Calculations on the gas-phase reaction ScCl3(NMe3) → ScCl3 + NMe3 with r2SCAN-D4//PBE0-D3(BJ) (remark: not checked against measurements) yield a bond dissociation enthalpy at 298 K of 171.5 kJ mol⁻¹.
Calculations on the gas-phase reaction SeCl(OH) → SeCl + OH with ωB97M(2)//PBE0-D3(BJ) (remark: not checked against measurements) yield a bond dissociation enthalpy at 298 K of 275.9 kJ mol⁻¹.
Calculations on the gas-phase reaction Ru(chd)(CO)3 → Ru(CO)3 + chd (chd: 1,3-cyclohexadiene) with PBE0-D3(BJ) (remark: not checked against measurements) yield a bond dissociation enthalpy at 298 K of 269.0 kJ mol⁻¹ and a molar reaction entropy Δ_rS_m at 298 K and 1 bar of 206 J/(mol K).
With r2SCAN-D4//PBE0-D3(BJ), we obtain for the gas-phase reaction GeCl2(OMe2) → GeCl2 + Me2O (remark: not checked against measurements) a bond dissociation enthalpy at 298 K of 64.6 kJ mol⁻¹.
Calculations on the gas-phase reaction WOI4 → WOI3 + I with ωB97M-V//PBE0-D3(BJ) (remark: unsure, as CCSD(T) disagrees) yield a bond dissociation enthalpy at 298 K of 86.4 kJ mol⁻¹, a reaction Gibbs free energy at 298 K and 1 bar of 40 kJ mol⁻¹, a reaction Gibbs free energy at 500 K and 1 bar of 8 kJ mol⁻¹ and a reaction Gibbs free energy at 700 K and 1 bar of -24 kJ mol⁻¹.
Calculations on the gas-phase reaction Pd(PMe3)3 → Pd(PMe3)2 + PMe3 with CCSD(T)//PBE0-D3(BJ) (remark: not checked against measurements) yield a bond dissociation enthalpy at 298 K of 79.7 kJ mol⁻¹.
With PBE0-D3(BJ), we obtain for the gas-phase reaction GeH3(NEt2) → GeH3 + NEt2 (remark: not checked against measurements) a bond dissociation enthalpy at 298 K of 274.8 kJ mol⁻¹ and a molar reaction entropy Δ_rS_m at 298 K and 1 bar of 170 J/(mol K).
Calculations on the gas-phase reaction ZnMe(NHMe) → ZnMe + NHMe with PBE0-D3(BJ) (remark: not checked against measurements) yield a bond dissociation enthalpy at 298 K of 300.2 kJ mol⁻¹ and a molar reaction entropy Δ_rS_m at 298 K and 1 bar of 141 J/(mol K).